Na2SiS3 (No. 9); r2SCAN+rVV10; atomic volume 23.2 Å3/atom